With DD-PBE0 on HSE06 geometries, we obtain for Ni replacing Ti in anatase titanium dioxide in I4_1/amd, #141 (charge +2, spin 1, about C2 symmetry, nucleus: Ti with 6 O at 1.87 to 2.37 Å, 2.37 Å from the atom with the most spin, mean of 2 alike) (remark: hardly checked against measurements for such a metal; a lower, rearranged state exists) an isotropic ⁴⁷Ti hyperfine coupling a of 0.68 MHz and an axial ⁴⁷Ti hyperfine coupling b (A∥ = a + 2b) of -0.05 MHz.